DFT results

HSE06 run on substitutional N on an O site near the amorphous SiO2/amorphous InGaZnO4 interface, distance to interface 1 = 5.5 Å, in a-SiO2, Si coordination number 2 (remark: one site in one model; shallow levels aren't counted; includes a wider rearrangement of the stack; a more oxidized form may be more stable; a charge that is stable in HSE06 wasn't tried in r2SCAN) finished: lowest-formation-energy charge state with the Fermi level at the valence band edge of amorphous InGaZnO4 = 5 e, most stable charge state when E_F lies at the CBM of a-InGaZnO4 = 0.00 e
TASK run on W substituting for Ga, with F added, near the a-HfO2/a-InGaZnO4 interface, in the amorphous InGaZnO4, 2.8 Å away from interface 1 (remark: one site in one model; shallow levels aren't counted; its depth differs with its charge) finished: lowest-formation-energy charge state with the Fermi level at the valence band edge of amorphous InGaZnO4 = 2 e, most stable charge state when E_F lies at the CBM of a-InGaZnO4 = 1 e
TASK run on an O vacancy with added Se near the interface of amorphous Al2O3 on amorphous InGaZnO4, 0.2 Å into the amorphous InGaZnO4 from interface 1 (remark: one site in one model; shallow levels aren't counted; the passivant doesn't stay bonded at the defect; includes a wider rearrangement of the stack; a more oxidized form may be more stable; its depth differs with its charge) finished: lowest-formation-energy charge state with the Fermi level at the valence band edge of amorphous InGaZnO4 = 6 e, most stable charge state when E_F lies at the CBM of a-InGaZnO4 = 0.00 e